Calculated properties

At the r2SCAN+rVV10 level, the band of the antisymmetric deformation of GeH3 bonded to Ge (2 modes per cell) at the reacting site after the step GeH4(g) → GeH3* + H* (at two bonded surface atoms (bare Ge and bare Ge)) on otherwise H-passivated (110) surface of Ge (in-plane cell area of 1.4 nm²) (remark: not checked against measurements; this method's intensities are noisy on Si and Ge, and weak ones by twofold or more; the product may have lower forms) shows a surface-normal component of the infrared intensity per cell of 3.5 km/mol. At the DFT (PBEsol) level, the band of the symmetric C-H stretch of CH3 bonded to C (6 modes per cell) at the reacting site after the step O-H* + Mo(NtBu)2(NMe2)2 → O-Mo(NtBu)2(NMe2)* + HNMe2 on Q³ α-cristobalite SiO2(101) surface (4.9 SiOH nm⁻²) (in-plane cell area of 1.6 nm²) (remark: not checked against measurements; the product may have lower forms; rough, from few k-points) shows an IR intensity per cell summed over both in-plane directions of 97 km/mol. At the rev-vdW-DF2 level, the band of the scissor of NH2 bonded to Si (4 modes per cell) on Si(100)-(2×1) surface made up of H–Si–Si–NH2 dimers with all NH2 groups on one side of the row (in-plane cell area of 1.2 nm²) (remark: not checked against measurements) shows a surface-normal component of the infrared intensity per cell of 39 km/mol. According to rev-vdW-DF2, the band of the bend of OH bonded to two Hf (the 2nd highest in wavenumber of 3 such; one mode per cell) at the reacting site after the step O-H* + SiMe3(NMe2) → O-SiMe3* + HNMe2 on HfO2(001) (monoclinic, hydroxylated, 7.6 bridging OH/nm²) (in-plane cell area of 1.1 nm²) (remark: not checked against measurements; the product may have lower forms) has a surface-normal component of the infrared intensity per cell of 0.0 km/mol. According to rev-vdW-DF2, the band of the rock of NH2 bonded to Si (2 modes per cell) at the reacting site before the step N-H* + SiMe3Cl → N-SiMe3* + HCl on β-Si3N4(0001) covered with NH2 (6.0 nm⁻²) and NH (6.0 nm⁻²) (in-plane cell area of 1.5 nm²) (remark: not checked against measurements) has a surface-normal component of the infrared intensity per cell of 1.8 km/mol. According to DFT (PBEsol), the band of the antisymmetric C-H stretch of CH3 bonded to Si (the higher in wavenumber of 2 such; 2 modes per cell) at the reacting site after the step SiMe3(NMe2) → SiMe3* + NMe2* on bare AlN(10-10) (in-plane cell area of 0.9 nm²) (remark: not checked against measurements; the product may have lower forms) has a surface-normal component of the infrared intensity per cell of 0.1 km/mol.